First-principles data

With AM05, we obtain for V2PdCu (space group P4/mmm) a lowest ω_opt(Γ) (< 0 if imaginary) of 134.7 cm^-1.
With TPSSh, we obtain for Zn3Al2O6 (space group R3m) a calculated E_gap of 2.7 eV.